Calculated properties

With r2SCAN ΔSCF, we obtain for an O atom (of a hydroxyl; neighbours Ga at 1.93 Å (which has 4 O), In at 2.25 Å (5 O), Zn at 2.27 Å (4 O); H at 1.018 Å; 1.02 Å from the defect) at interstitial H (charge -1; as a hydroxyl; nearest metals Zn at 2.4 Å, Ga at 2.5 Å, In at 2.6 Å, In at 2.7 Å and Zn at 3.0 Å) in amorphous InGaZnO4 (cooled at 3 K/ps) (remark: a learned potential made the glass; it may ionize in a larger cell; metals trap two of the electrons, and in HSE06 such forms are almost never as stable as charge +1; includes a lasting rearrangement of the glass; without the cell's charged background, about 0.2 eV higher per unit of positive charge) a XPS chemical shift ΔE_b of the O 1s level relative to its mean in the defect-free film of 1.40 eV.